Simulation summary

r²SCAN predicts that RuSi (Pm-3m, cubic) (compressive loading in the [100] direction, uniaxial stress state) has a lowest normal-mode frequency of a small supercell at 8% compression strain (center-of-mass translations omitted, negative for an unstable mode) of 3.17 THz.